DFT results

## C6H14N4O2 in C2/c
r²SCAN+rVV10 results
calculated band gap: 5.61 eV

## Sr2Ga3Si (strontium gallium silicide) in P-6m2
DFT (r2SCAN) results
average interband contribution to Im(ε) in the 800–2500 nm range: 15

## BaAuGa2 intermetallic in Cmcm
DFT (r2SCAN) results
Ga 4p orbital occupancy per atom: 2.5
barycentre of the filled part of the Ga 4p band referenced to the Fermi energy: -2.72 eV

## NaTlReF6 (sodium thallium rhenium fluoride) in P-31c
DFT (r2SCAN) results
density of states effective mass for electrons: 37 mₑ
effective density of states for electrons at room temperature: 5.7e+21 cm⁻³
energy distance to the next-lowest conduction band with the same spin orientation: 0.01 eV
valence-band density-of-states effective mass: 34 mₑ
effective density of states in the valence band at room temperature: 4.9e+21 cm⁻³
splitting between the top valence band and the next same-spin band: 0.00 eV